Calculated properties

Calculations on rhombohedral CsFeC₂O₆ in R-3 with DFT-r2SCAN yield a magnetization allowing for noncollinear spins of 0.00 T and a stabilization energy of the lowest collinear or noncollinear state relative to the ferromagnet of 35 meV per magnetic atom.
Calculations on NaOsMoO6 in P3 with r2SCAN+U yield a magnetization allowing for noncollinear spins of 0.00 T and a net magnetic moment per magnetic atom with unconstrained spin directions of 0.00 μ_B.
With DFT-r2SCAN, we obtain for Mn2FeGe in P4/mmm a magnetization allowing for noncollinear spins of 1.06 T and a stabilization energy of the lowest collinear or noncollinear state relative to the ferromagnet of 68 meV per magnetic atom.
With DFT-r2SCAN, we obtain for h-ScMnO₃ a magnetization allowing for noncollinear spins of 0.00 T and a stabilization energy of the lowest collinear or noncollinear state relative to the ferromagnet of 112 meV per magnetic atom.